When Cu2ZnSnSe4 (I-4) is measured, the formation enthalpy is -391.91 kJ/mol (298 K, calorimetry from elements). r²SCAN+SOC gives kesterite Cu2ZnSnSe4 (#82) an E_form of -0.47 eV atom⁻¹. SG4 gives KHfF5 (#71) (remark: doubtful: it includes the strain energy of another functional's geometry) an E_form of -3.51 eV atom⁻¹. DFT-PBEsol gives ordered ZnZr0.5Ti0.5 (#99) an E_form of -0.15 eV atom⁻¹. DFT-r2SCAN predicts that Hf2ZrGa3Al6 (#69) has an E_form of -0.48 eV atom⁻¹. Experiment gives BaN6 (monoclinic, P21/m) a formation enthalpy of -22.3 kJ/mol (298 K). PBEsol+D3 predicts that BaN6 (#70) has an E_form of -0.49 eV atom⁻¹. PET-MAD-S 1.6 (machine-learned potential) predicts that Ti3Pd (#139) has an E_form of -0.26 eV atom⁻¹. DFT (LDA) gives ScAl2CNO (R-3m) (remark: doubtful: it includes the strain energy of another functional's geometry) an E_form of -1.85 eV atom⁻¹. In experiments on GaF3 (R-3c), the formation enthalpy is -1175 kJ/mol. DFT-PBEsol gives GaF3 (#167) an E_form of -2.63 eV atom⁻¹. MACE-MPA-0 (machine-learned potential) predicts that LaNbS4 (C2/c) has an E_form of -1.35 eV atom⁻¹. N12 predicts that Hf2Si2SeS (#99) has an E_form of -1.16 eV atom⁻¹. rSCAN predicts that Ta4Nb3 (#191) (remark: doubtful: it includes the strain energy of another functional's geometry) has an E_form of 0.13 eV atom⁻¹. DFT-r2SCAN gives Gd3CuAg2O6 (C2/m) an E_form of -2.41 eV atom⁻¹.